Simulation summary

| Crystal | Symmetry | Case | Functional | net spin magnetisation per cell [Bohr magnetons] | Largest local magnetic moment (spin contribution) [Bohr magnetons] |
|---|---|---|---|---|---|
| Mg₃Cd₂HgS₆ | #8 | Au substituting for Cd (site 2 of 2), 1 in every 6 substituted | DFT-LDA | 0.949 | 0.218 |